amorphous InGaZnO_x (In/Ga/Zn molar ratio 1/2/1), Zn atom (bonded to 5 O; 3.57 Å from the defect) at interstitial H (charge -1; as H on metal; nearest metals In at 1.7 Å, Ga at 2.5 Å, Ga at 3.1 Å, Ga at 3.1 Å and In at 3.2 Å)
functional: r²SCAN
remark: such values missed their lab check; a learned potential made the glass; usually not the lowest form at this charge; the sign means little, as η is near 1
⁶⁷Zn C_Q: -10.1 MHz
EFG asymmetry parameter η: 0.95

amorphous In-Zn oxide (In:Zn = 1:5), Zn atom (bonded to 4 O; to 5 O without the defect; 2.31 Å from the defect) at an O vacancy (charge 0; the missing O was bonded to 2 In and 2 Zn; nearest metals Zn at 1.7 Å, In at 1.9 Å, In at 2.3 Å, Zn at 2.3 Å and Zn at 2.9 Å)
functional: HSE06 on r2SCAN geometries
remark: such values missed their lab check; a learned potential made the glass; it may ionize in a larger cell
⁶⁷Zn C_Q: 14.0 MHz

amorphous InGaZnO_x (In/Ga/Zn molar ratio 1/1/4), Zn atom (bonded to 4 O at 1.95 to 1.99 Å), no defects, quench #5
functional: r2SCAN with semicore states
remark: such values missed their lab check; a learned potential made the glass
⁶⁷Zn C_Q: 17.8 MHz

In-Zn-O in the amorphous phase (In:Zn at. ratio 1:3), Zn atom (bonded to 3 O; to 4 O without the defect; 4.00 Å from the defect) at an O vacancy holding one H (charge +1; as H on metal; the missing O was bonded to 1 In and 3 Zn; nearest metals In at 1.8 Å, Zn at 2.1 Å, Zn at 2.2 Å, Zn at 2.2 Å and In at 3.3 Å)
functional: r²SCAN
remark: such values missed their lab check; a learned potential made the glass
⁶⁷Zn C_Q: 41.3 MHz
EFG asymmetry parameter η: 0.76

Ga-Zn-O in the amorphous phase (Ga:Zn at. ratio 1:2), Zn atom (with a share of the trapped electrons; neighbours O at 1.96 and 1.96 Å; nearest metal Zn at 2.37 Å; 4.57 Å from the defect) at interstitial H (charge -1; as a hydroxyl; nearest metals Zn at 2.4 Å, Zn at 2.4 Å, Ga at 2.5 Å, Zn at 2.9 Å and Zn at 3.1 Å)
functional: r²SCAN
remark: such values missed their lab check; a learned potential made the glass; metals trap two of the electrons, and in HSE06 such forms are almost never as stable as charge +1; includes a lasting rearrangement of the glass
⁶⁷Zn C_Q: 43.7 MHz
EFG asymmetry parameter η: 0.42

amorphous In-Ga-Zn oxide (In:Ga:Zn = 1:1:2), Zn atom (bonded to 4 O; 3.66 Å from the defect) at interstitial H (charge -1; as H on metal; nearest metals Zn at 1.6 Å, Ga at 1.7 Å, Ga at 3.5 Å, In at 3.5 Å and In at 3.6 Å)
functional: r²SCAN
remark: such values missed their lab check; a learned potential made the glass; usually not the lowest form at this charge
⁶⁷Zn C_Q: 37.0 MHz
EFG asymmetry parameter η: 0.81

amorphous InGaZnO_x (In/Ga/Zn molar ratio 2/1/2), Zn atom (bonded to 4 O; 3.12 Å from the defect) at an O vacancy (charge +2; the missing O was bonded to 2 In and 1 Ga; nearest metals Ga at 2.0 Å, In at 2.4 Å, In at 2.4 Å, Zn at 3.1 Å and Ga at 3.3 Å)
functional: LAK on r2SCAN geometries
remark: such values missed their lab check; a learned potential made the glass
⁶⁷Zn C_Q: 16.8 MHz

amorphous InGaZnO_x (In/Ga/Zn molar ratio 2/1/3), Zn atom (bonded to 4 O at 1.89 to 2.05 Å), no defects, quench #5
functional: r2SCAN with semicore states
remark: such values missed their lab check; a learned potential made the glass
⁶⁷Zn C_Q: 21.3 MHz

Ga-Zn-O in the amorphous phase (Ga:Zn at. ratio 1:5), Zn atom (bonded to 4 O; 3.28 Å from the defect) at interstitial H (charge +1; as a hydroxyl; nearest metals Zn at 2.3 Å, Zn at 2.4 Å, Zn at 2.4 Å, Ga at 2.6 Å and Zn at 3.1 Å)
functional: LAK on r2SCAN geometries
remark: such values missed their lab check; a learned potential made the glass; includes a lasting rearrangement of the glass
⁶⁷Zn C_Q: -6.0 MHz

amorphous InGaZnO_x (In/Ga/Zn molar ratio 1/4/1), Zn atom (bonded to 4 O; 3.06 Å from the defect) at interstitial H (charge +1; as a hydroxyl; nearest metals Ga at 2.4 Å, Ga at 2.4 Å, Zn at 2.4 Å, Ga at 2.8 Å and Zn at 3.1 Å)
functional: HSE06 on r2SCAN geometries
remark: such values missed their lab check; a learned potential made the glass
⁶⁷Zn C_Q: 18.3 MHz

In-Zn-O in the amorphous phase (In:Zn at. ratio 5:1), Zn atom (bonded to 4 O at 1.93 to 2.08 Å), no defects, quench #7
functional: LAK on r2SCAN geometries
remark: such values missed their lab check; a learned potential made the glass
⁶⁷Zn C_Q: -20.4 MHz

In-Zn-O in the amorphous phase (In:Zn at. ratio 1:1), Zn atom (neighbours O at 1.99, 2.00 and 2.06 Å; H at 1.66 Å; nearest metal Zn at 2.91 Å; 1.66 Å from the defect) at an O vacancy with one H 2.2 Å away (charge -1; as H on metal; the missing O was bonded to 2 In and 1 Zn; the metals nearest to the vacant site are Zn at 1.7 Å, In at 1.7 Å, In at 1.9 Å, Zn at 3.1 Å and Zn at 3.5 Å)
functional: r²SCAN
remark: such values missed their lab check; a learned potential made the glass; it may ionize in a larger cell; metals trap two of the electrons, and in HSE06 such forms are almost never as stable as charge +1
⁶⁷Zn C_Q: 11.7 MHz
EFG asymmetry parameter η: 0.73

amorphous In-Ga-Zn oxide (In:Ga:Zn = 3:1:2), Zn atom (neighbours O at 1.88, 1.92 and 1.94 Å; H at 1.85 Å; nearest metal Ga at 2.88 Å; 1.85 Å from the defect) at an O vacancy holding one H (charge +1; as H on metal; the missing O was bonded to 1 In and 2 Zn; nearest metals Zn at 1.9 Å, Zn at 2.0 Å, In at 2.1 Å, In at 3.3 Å and Ga at 3.4 Å)
functional: HSE06 on r2SCAN geometries
remark: such values missed their lab check; a learned potential made the glass; the sign means little, as η is near 1
⁶⁷Zn C_Q: 24.2 MHz
EFG asymmetry parameter η: 0.93

amorphous InGaZnO_x (In/Ga/Zn molar ratio 1/3/6), Zn atom (bonded to 4 O; 3.50 Å from the defect) at an O vacancy (charge 0; the missing O was bonded to 1 Ga and 3 Zn; nearest metals Zn at 1.4 Å, Ga at 1.6 Å, Zn at 2.4 Å, Zn at 2.6 Å and Zn at 3.3 Å)
functional: LAK on r2SCAN geometries
remark: such values missed their lab check; a learned potential made the glass; includes a lasting rearrangement of the glass
⁶⁷Zn C_Q: 17.8 MHz

amorphous In-Zn oxide (In:Zn = 1:2), Zn atom (neighbours O at 1.92, 1.94, 1.98 and 2.05 Å; nearest metal Zn at 2.96 Å; 3.49 Å from the defect) at interstitial H (charge +1; as a hydroxyl; nearest metals Zn at 2.5 Å, In at 2.6 Å, Zn at 2.6 Å, Zn at 2.6 Å and In at 3.0 Å)
functional: r²SCAN
remark: such values missed their lab check; a learned potential made the glass; includes a lasting rearrangement of the glass
⁶⁷Zn C_Q: 23.2 MHz
EFG asymmetry parameter η: 0.42

amorphous In-Ga-Zn oxide (In:Ga:Zn = 2:3:1), Zn atom (bonded to 4 O; 3.91 Å from the defect) at an O vacancy (charge +2; the missing O was bonded to 2 Ga and 1 Zn; nearest metals Ga at 1.7 Å, Ga at 2.3 Å, Zn at 2.5 Å, Ga at 3.4 Å and Zn at 3.7 Å)
functional: HSE06 on r2SCAN geometries
remark: such values missed their lab check; a learned potential made the glass; includes a lasting rearrangement of the glass
⁶⁷Zn C_Q: 26.9 MHz

amorphous Ga-Zn oxide (Ga:Zn = 1:1), Zn atom (bonded to 4 O at 1.95 to 2.05 Å) (the lower in coupling of 2 such), defect-free, quenched sample 5
functional: LAK on r2SCAN geometries
remark: such values missed their lab check; a learned potential made the glass
⁶⁷Zn C_Q: 14.2 MHz

amorphous InGaZnO_x (In/Ga/Zn molar ratio 5/1/6), Zn atom (bonded to 4 O at 1.92 to 2.03 Å) (the lower in coupling of 2 such), no defects, quench #6
functional: r2SCAN with semicore states
remark: such values missed their lab check; a learned potential made the glass
⁶⁷Zn C_Q: -19.7 MHz

amorphous InGaZnO$_{4}$ generated with a cooling rate of 270 K/ps, Zn atom (bonded to 4 O; 3.80 Å from the defect) at an O vacancy with one H 4.0 Å away (charge -1; as H on metal; the missing O was bonded to 2 In and 1 Ga; the metals nearest to the vacant site are Zn at 1.7 Å, In at 2.0 Å, In at 2.5 Å, Zn at 3.0 Å and Ga at 3.5 Å)
functional: LAK on r2SCAN geometries
remark: such values missed their lab check; a learned potential made the glass; it may ionize in a larger cell; metals trap two of the electrons, and in HSE06 such forms are almost never as stable as charge +1
⁶⁷Zn C_Q: -13.1 MHz

amorphous InGaZnO_x (In/Ga/Zn molar ratio 5/1/3), Zn atom (bonded to 4 O; 3.21 Å from the defect) at an O vacancy holding one H (charge -1; as H on metal; the missing O was bonded to 2 In, 1 Ga and 1 Zn; nearest metals Ga at 1.8 Å, In at 2.1 Å, In at 2.2 Å, Zn at 2.2 Å and In at 3.5 Å)
functional: LAK on r2SCAN geometries
remark: such values missed their lab check; a learned potential made the glass; it may ionize in a larger cell; metals trap two of the electrons, and in HSE06 such forms are almost never as stable as charge +1; the sign means little, as η is near 1
⁶⁷Zn C_Q: 20.0 MHz

amorphous InGaZnO_x (In/Ga/Zn molar ratio 1/3/2), Zn atom (bonded to 5 O; to 4 O without the defect; 3.53 Å from the defect) at an O vacancy holding one H (charge +1; as H on metal; the missing O was bonded to 2 Ga and 1 Zn; nearest metals Ga at 1.8 Å, Zn at 2.0 Å, Ga at 2.8 Å, Zn at 3.3 Å and Ga at 3.5 Å)
functional: r²SCAN
remark: such values missed their lab check; a learned potential made the glass; includes a lasting rearrangement of the glass
⁶⁷Zn C_Q: -17.2 MHz
EFG asymmetry parameter η: 0.36

amorphous InGaZnO_x (In/Ga/Zn molar ratio 3/1/1), Zn atom (bonded to 5 O; 3.90 Å from the defect) at an O vacancy with one H 3.6 Å away (charge -1; as H on metal; the missing O was bonded to 2 In and 1 Zn; the metals nearest to the vacant site are In at 1.6 Å, In at 2.1 Å, In at 2.2 Å, Zn at 2.6 Å and Zn at 3.1 Å)
functional: r²SCAN
remark: such values missed their lab check; a learned potential made the glass; it may ionize in a larger cell; metals trap two of the electrons, and in HSE06 such forms are almost never as stable as charge +1
⁶⁷Zn C_Q: 24.3 MHz
EFG asymmetry parameter η: 0.08

amorphous In-Ga-Zn oxide (In:Ga:Zn = 4:1:1), Zn atom (bonded to 4 O; 3.43 Å from the defect) at an O vacancy holding one H (charge +1; as H on metal; the missing O was bonded to 3 In; nearest metals In at 2.1 Å, In at 2.3 Å, In at 2.5 Å, In at 3.1 Å and In at 3.2 Å)
functional: r²SCAN
remark: such values missed their lab check; a learned potential made the glass
⁶⁷Zn C_Q: -26.3 MHz
EFG asymmetry parameter η: 0.16

amorphous In-Zn oxide (In:Zn = 2:1), Zn atom (bonded to 5 O; 3.94 Å from the defect) at an O vacancy with one H 4.4 Å away (charge -1; as H on metal; the missing O was bonded to 2 In and 2 Zn; the metals nearest to the vacant site are In at 1.8 Å, In at 2.0 Å, Zn at 2.2 Å, Zn at 3.2 Å and In at 3.5 Å)
functional: HSE06 on r2SCAN geometries
remark: such values missed their lab check; a learned potential made the glass; the structure isn't a minimum in HSE06; it may ionize in a larger cell; metals trap two of the electrons, and in HSE06 such forms are almost never as stable as charge +1
⁶⁷Zn C_Q: -20.6 MHz